{"formula": "tetragonal La5Ag4Cd", "sg": "P4/mmm, no. 123", "case": "(001) biaxial strain, ε = +2%", "xc": "HSE06", "N(E) within ~0.2 eV of EF [states/eV per atom]": 0.650}
{"formula": "monoclinic La3Hg2Sn4", "sg": "C2/m, no. 12", "xc": "r2SCAN+rVV10", "N(E) within ~0.2 eV of EF [states/eV per atom]": 0.354}